First-principles data

* CoPt2Sn in P4/mmm, on the lattice of RhPt2Sn: MVS magnetization M 0.5 Bohr magnetons per atom